First-principles data

B2 CoSi, aluminum dopant on a cobalt site, on 1 of 16 sublattice sites | DFT-PBEsol | ΔE_sub 2.67 eV
LaNbO₄ [I4₁/a, No. 88], ruthenium dopant on a niobium site, on 1 of 8 sublattice sites | PET-OMat-S (machine-learned potential) | ΔE_sub 7.04 eV
TaSi3C4 [Amm2], Sc substituting for Ta, 1 in 4 | DFT-PBEsol | ΔE_sub -1.25 eV
Y₅Zn₂Bi [I4/mcm, No. 140], indium dopant on a zinc site, on 1 of 8 sublattice sites | BEEF-vdW (remark: doubtful: it includes the strain energy of another functional's geometry) | ΔE_sub -0.14 eV
In₆Al₂N₅P₃ [P1, No. 1], germanium dopant on an aluminum site (next to 1 N), on 1 of 4 sublattice sites | DFT (LDA) (remark: doubtful: it includes the strain energy of another functional's geometry) | ΔE_sub 1.81 eV
Fe3Ge [Pm-3m], Ni substituting for Ge, 1 in 8 | r2SCAN+rVV10 | ΔE_sub 0.62 eV
InAl3B2As6 [P1], Ga substituting for Al (site 2 of 3), 1 in 6 | DFT-HSE06 (remark: doubtful: it includes the strain energy of another functional's geometry) | ΔE_sub 0.34 eV
MgCN₂ [R3̄m, No. 166], calcium dopant on a magnesium site, on 1 of 16 sublattice sites | MACE-MPA-0 (machine-learned potential) | ΔE_sub -0.99 eV
Y₂Pt₃ZnGa₄ [C222, No. 21], copper dopant on a platinum site (4-fold site), on 1 of 9 sublattice sites | DFT-PBEsol | ΔE_sub 1.26 eV
Sr₂Pd₅Au₅ [Pmmm, No. 47], calcium dopant on a strontium site (next to 6 Au and 12 Pd), on 1 of 4 sublattice sites | MACE-MPA-0 (machine-learned potential) | ΔE_sub 0.20 eV
MgTiF6 [R-3], Zr substituting for Ti, 1 in 4 | DFT-r2SCAN | ΔE_sub -1.58 eV
Ti4C3N [Pm-3m], O substituting for N, 1 in 4 | DFT-PBEsol (remark: doubtful) | ΔE_sub -1.95 eV
Ti₆Ru₅Ir [Immm, No. 71], hafnium dopant on a titanium site (next to 2 Ir and 6 Ru), on 1 of 12 sublattice sites | DFT-r2SCAN | ΔE_sub 0.25 eV
Mo2RuAl5 [P4/mmm], Fe substituting for Ru, 1 in 4 | DFT-HSE06 (remark: doubtful: it includes the strain energy of another functional's geometry) | ΔE_sub -0.99 eV
MgTi₅Ni₆ [C2/m, No. 12], niobium dopant on a titanium site (site 2 of 3), on 1 of 10 sublattice sites | PET-MAD-S 1.6 (machine-learned potential) | ΔE_sub 0.74 eV
cubic CaSiO₃ perovskite, titanium dopant on a calcium site, on 1 of 8 sublattice sites | mBEEF | ΔE_sub 3.68 eV